{"formula": "orthorhombic YAlO3", "case": "cadmium substitutional on yttrium, substitution level 1/8", "xc": "PBEsol", "substitution energy E_sub [eV]": 8.32}
{"formula": "orthorhombic Ti3MoSi4", "sg": "Cmc21, orthorhombic", "xc": "r2SCAN+SOC", "remark": "doubtful: it includes the strain energy of another functional's geometry", "E_form [eV atom⁻¹]": -0.66}